Computed values

| crystal | symmetry | system | expt. | method | remark | result |
|---|---|---|---|---|---|---|
| Ca3Al2Si2Te2 | No. 166 | temperature: 300 | - | Boltzmann equation in PET-MAD, on a structure that the potential relaxed and DFT didn't | - | isotropic average of the lattice thermal conductivity κl at 300 K from MLP-based BTE calculations 4.42 W/m-K; largest eigenvalue of the κl tensor at 300 K (MLIP + BTE) 4.94 W/m-K; lattice thermal conductivity along the least conductive direction at 300 K (BTE, machine-learned potential) 3.38 W/m-K; κL anisotropy (max/min) at 300 K from the phonon BTE with an ML potential 1.46; average lattice thermal conductivity without isotope scattering at 300 K from the Boltzmann transport equation with a machine-learned interatomic potential 4.53 W/m-K; average phonon linewidth as a percentage of frequency at 300 K from a BTE calculation with a machine learning potential (MLP) 1.07 % |
| MnAl2O4 spinel | Fd-3m | - | formation enthalpy -2100.4 kJ/mol, or -3.1099 eV/atom (cubic, 298 K) | r²SCAN+U | - | formation energy from the elements -3.02 eV per atom |
| ScGa(BO3)2 | No. 148 | - | - | r²SCAN | - | shear elastic modulus 100 GPa; Young's modulus 257 GPa |
| (101)-oriented Ag2CdSiO4 surface | No. 82 | - | - | r²SCAN | may be polar | surface energy σ 0.71 J/m^2 |
| TaOsP | No. 216 | - | - | a learned potential, harmonic, on a structure that the potential relaxed and DFT didn't | - | MLIP-predicted lowest ω_opt(Γ) (< 0 if imaginary) 76 cm⁻¹; ω_max(Γ) (MLIP, no LO-TO splitting) 321 cm⁻¹; MLIP-predicted frequency of the softest cell-doubling mode (negative for an unstable mode) -73 cm⁻¹; imaginary soft-mode frequency from an ML potential (most negative value, 0 if none) -90 cm⁻¹; highest phonon frequency from a machine-learned interatomic potential 325 cm⁻¹ |
| Sc5Se4 | R-3m | (10-10) surface | - | GGA-PBEsol | - | surface energy σ 0.92 J/m^2 |
| Sc2PdB3C3Bi | No. 146 | - | - | r²SCAN | - | ρ 5.62 g/cc; formation energy with respect to competing phases 117 meV/atom; cohesive energy 6.04 eV per atom |
| BeGeN2 | No. 115 | carriers: holes | - | a thermal average over PBEsol's bands (fitted to HSE06's, with spin-orbit coupling) | - | m*h,cond (HSE06 bands) 0.854 m_e |
| Ca3La3In2 | No. 166 | - | - | r²SCAN | - | largest atom-resolved magnetic moment 0.25 Bohr magnetons; saturation magnetization 0.00 T; absolute value of the spin polarization at EF 0.00 %; energy of the lowest non-ferromagnetic order relative to the ferromagnetic state -4 meV per magnetic atom |
| Na3AgCu4O8 | P2/m | - | - | r²SCAN+U | - | ρ 5.07 g/cc; formation energy with respect to competing phases 32 meV/atom |
| BaPd3Hf4O12 | No. 204 | - | - | the Bethe-Salpeter equation (on r²SCAN's bands) | - | Bethe-Salpeter binding energy Eb of the first singlet exciton 1.052 eV; splitting between the lowest singlet and the lowest bright exciton 848 meV; energy of the first non-dark singlet exciton relative to the lowest singlet 848 meV; total oscillator strength f_tot of the first bright exciton 0.20 per nm³; oscillator strength f of the lowest-energy bright exciton, maximized over light polarization 0.2 per nm³; ΔEST 521.3 meV |
| FeCoNi6 | No. 225 | - | - | r²SCAN | - | shear elastic modulus 104 GPa; Young's modulus 269 GPa |
| Re4PS8Br2 | No. 2 | - | - | vdW-DF-cx | - | net spin moment 0.00 μB/atom |
| ordered Ge0.5Si0.5 | No. 4 | - | - | Boltzmann equation in r²SCAN | - | coherence fraction κC/(κP + κC) at 300 K from r2SCAN BTE calculations 0.48 %; κL anisotropy (max/min) at 300 K from the r²SCAN phonon BTE 1.13; lattice contribution to the thermal conductivity along the least conducting axis at 300 K, calculated by solving the BTE with the r²SCAN functional 30.79 W/m-K; average phonon linewidth-to-frequency ratio at 300 K from the Boltzmann transport equation with r2SCAN 0.34 %; Tr(κL)/3 (r2SCAN, T = 300 K) 32.9 W/m-K |
| (100)-oriented AgInS2 surface | No. 227 | - | - | r²SCAN | - | surface energy σ 0.39 J/m^2 |
| La2GeI2 | No. 166 | temperature: 900, bands: hse06, carriers: electrons, doping: 19 | - | strained cells' levels (r²SCAN, without spin-orbit coupling) | - | CBM deformation potential E_def 2.1 eV |
| NiPdSi | No. 189 | - | - | r²SCAN, harmonic | - | maximum phonon energy ħω_max (r²SCAN) 422 cm⁻¹; r2SCAN minimum phonon frequency ω_min over cell-doubling modes (< 0 if imaginary) 70 cm⁻¹; ratio of upper to lower edge energy of the lowest-energy phonon gap with the r2SCAN meta-GGA (taken as 1 if gapless) 1; volumetric lattice heat capacity CV/V at 298 K from r2SCAN harmonic phonons 2.99 MJ/(m³·K) |
| T2-MgAl2C2 | P-3m1 | - | - | HSE06, on the structure from r²SCANh | - | high-frequency dielectric constant (HSE06) 7.11 |
| In4Al3Si3O12Br | No. 218 | - | - | r²SCAN+rVV10 | - | formation energy from the elements -2.45 eV per atom |
| La3Bi2Te3 | No. 129 | - | - | GGA-PBEsol | - | shear elastic modulus 29 GPa; Young's modulus 74 GPa |
| ordered LaHf0.5Ti0.5O2N | No. 7 | - | - | r²SCAN | - | shear elastic modulus 95 GPa; Young's modulus 241 GPa |
| RbMnZrF7 | No. 63 | - | - | r²SCAN+U+rVV10 | - | calculated minimum direct band gap 4.72 eV |
| Cu2CdO4 | No. 88 | - | - | HSE | - | calculated E_gap 1.76 eV |
| Ta13Nb2 | P42/mnm | (201) surface | - | r²SCAN | - | surface energy σ 2.79 J/m^2 |